DFT results

| Crystal | Symmetry | Method | Remark | Highest optical phonon frequency at Γ [cm^-1] |
|---|---|---|---|---|
| TaWNb | Amm2, #38 | SevenNet-0 (machine-learned potential) | without LO-TO splitting | 182 |
| Ba5Sb2OTe | P4/mmm | GGA-PBEsol | without LO-TO splitting | 226 |
| Ga2SbN2As | P3m1 | SOGGA | without LO-TO splitting | 572 |
| Al6P2AsSb3 | P3m1, #156 | r²SCAN | without LO-TO splitting | 439 |